Crystal; Symmetry; Theory; Result
La4ZnAl2; R-3m; r²SCAN; "distance between the nearest lanthanum and aluminum atoms 3.23 angstrom; distance between the nearest lanthanum and zinc atoms 3.28 angstrom"
MoRh6In; P4/mmm; r²SCAN; "distance between the nearest molybdenum and rhodium atoms 2.67 angstrom; minimum Rh–Rh interatomic distance 2.67 angstrom; distance between the nearest rhodium and indium atoms 2.74 angstrom"
Sn4OS3; Pmn21; r²SCAN+rVV10; "distance between the nearest tin and oxygen atoms 2.09 angstrom; distance between the nearest tin and sulfur atoms 2.55 angstrom"
Ti4RuCu; P4/mmm; r²SCAN; "distance between the nearest titanium and ruthenium atoms 2.63 angstrom; distance between the nearest titanium and copper atoms 2.70 angstrom"
KIO3; R3; r²SCAN; "distance between the nearest iodine and oxygen atoms 1.81 angstrom; distance between the nearest potassium and oxygen atoms 2.75 angstrom"
Mg3HfIr4; P4/mmm; r²SCAN; "distance between the nearest magnesium and iridium atoms 2.70 angstrom; distance between the nearest hafnium and iridium atoms 2.73 angstrom"
Dy3Al2; P42/mnm; r²SCAN; "minimum Al–Al interatomic distance 2.75 angstrom; distance between the nearest dysprosium and aluminum atoms 3.06 angstrom"
K2Mg5In3; I4/mmm; r²SCAN; "distance between the nearest magnesium and indium atoms 2.98 angstrom; minimum Mg–Mg interatomic distance 3.11 angstrom; distance between the nearest potassium and indium atoms 3.61 angstrom"
Nb3SIBr6; P3m1; r²SCAN+rVV10; "distance between the nearest niobium and sulfur atoms 2.40 angstrom; distance between the nearest niobium and bromine atoms 2.55 angstrom; distance between the nearest niobium and iodine atoms 2.97 angstrom"
La6CN3F2; C2/m; r²SCAN; "distance between the nearest lanthanum and nitrogen atoms 2.52 angstrom; distance between the nearest lanthanum and carbon atoms 2.65 angstrom; distance between the nearest lanthanum and fluorine atoms 2.74 angstrom"
Cu2HgSnS4; Pmn21; r²SCAN; "distance between the nearest copper and sulfur atoms 2.30 angstrom; distance between the nearest tin and sulfur atoms 2.44 angstrom; distance between the nearest mercury and sulfur atoms 2.56 angstrom"
Cs2As2Te5; P-1; r²SCAN+rVV10; "distance between the nearest arsenic and tellurium atoms 2.63 angstrom; distance between the nearest cesium and arsenic atoms 3.74 angstrom"
BaHg2Br6; C2/c; r²SCAN+rVV10; "distance between the nearest mercury and bromine atoms 2.50 angstrom; distance between the nearest barium and bromine atoms 3.27 angstrom"
LaPd4Al; Cmmm; r²SCAN; "distance between the nearest palladium and aluminum atoms 2.60 angstrom; distance between the nearest lanthanum and palladium atoms 2.97 angstrom"
Sc4RhAl12; Im-3m; r²SCAN; "distance between the nearest rhodium and aluminum atoms 2.39 angstrom; minimum Al–Al interatomic distance 2.75 angstrom; distance between the nearest scandium and aluminum atoms 2.95 angstrom"
Ni5CuZn4; P4/mmm; r²SCAN; "distance between the nearest nickel and copper atoms 2.44 angstrom; distance between the nearest nickel and zinc atoms 2.45 angstrom"
Rb2MnCl2F4; I4/mmm; r²SCAN+U; "distance between the nearest manganese and fluorine atoms 1.81 angstrom; distance between the nearest manganese and chlorine atoms 2.29 angstrom; distance between the nearest rubidium and fluorine atoms 3.16 angstrom"
K3PrSb2O6; P-3m1; r²SCAN; "distance between the nearest antimony and oxygen atoms 1.93 angstrom; distance between the nearest praseodymium and oxygen atoms 2.37 angstrom; distance between the nearest potassium and oxygen atoms 2.87 angstrom"
LaYBiO2; I4mm; r²SCAN; "distance between the nearest yttrium and oxygen atoms 2.25 angstrom; distance between the nearest lanthanum and oxygen atoms 2.36 angstrom; distance between the nearest yttrium and bismuth atoms 3.60 angstrom"
Y4Ir7Sn6; Im-3m; r²SCAN; "distance between the nearest iridium and tin atoms 2.71 angstrom; distance between the nearest yttrium and iridium atoms 3.09 angstrom"
NpAm2N4; Pbam; r²SCAN; "distance between the nearest neptunium and nitrogen atoms 2.04 angstrom; distance between the nearest americium and nitrogen atoms 2.37 angstrom"
Y5CuAu4; P4/mmm; r²SCAN; "distance between the nearest yttrium and copper atoms 3.04 angstrom; distance between the nearest yttrium and gold atoms 3.09 angstrom"
V3F10; Pmma; r²SCAN+U; distance between the nearest vanadium and fluorine atoms 1.88 angstrom
KAgF4; I4/mcm; r²SCAN; "distance between the nearest silver and fluorine atoms 1.92 angstrom; distance between the nearest potassium and fluorine atoms 2.68 angstrom"
Hf3CrAl3Ge2; P-62m; r²SCAN; "distance between the nearest chromium and aluminum atoms 2.55 angstrom; distance between the nearest aluminum and germanium atoms 2.59 angstrom; distance between the nearest hafnium and chromium atoms 2.77 angstrom"
NaCo2TeO6; R3; r²SCAN+U; "distance between the nearest cobalt and oxygen atoms 1.91 angstrom; distance between the nearest tellurium and oxygen atoms 1.93 angstrom; distance between the nearest sodium and oxygen atoms 2.20 angstrom"
NpPuCl5; P21/m; r²SCAN+rVV10; "distance between the nearest neptunium and chlorine atoms 2.79 angstrom; distance between the nearest plutonium and chlorine atoms 2.85 angstrom"
LaAu5Ga2; Immm; r²SCAN; "distance between the nearest gold and gallium atoms 2.50 angstrom; distance between the nearest lanthanum and gold atoms 3.35 angstrom"
LiAcTh2N4; Cmcm; r²SCAN; "distance between the nearest lithium and nitrogen atoms 1.99 angstrom; distance between the nearest thorium and nitrogen atoms 2.43 angstrom; distance between the nearest actinium and nitrogen atoms 2.63 angstrom"
Rb3CuCd2Cl9; P-3m1; r²SCAN+rVV10; "distance between the nearest copper and chlorine atoms 2.42 angstrom; distance between the nearest cadmium and chlorine atoms 2.58 angstrom; distance between the nearest rubidium and chlorine atoms 3.56 angstrom"
InGa2; Cmmm; r²SCAN; "minimum Ga–Ga interatomic distance 2.75 angstrom; distance between the nearest indium and gallium atoms 3.00 angstrom"
Cu2Zn3Ga; C2/m; r²SCAN; "distance between the nearest copper and gallium atoms 2.49 angstrom; distance between the nearest copper and zinc atoms 2.49 angstrom; minimum Zn–Zn interatomic distance 2.52 angstrom"